When the gallium aluminum nitride Ga4Al3N7 (No. 160) is calculated with PET-OMat-S (machine-learned potential), the bulk elastic modulus is 177 GPa.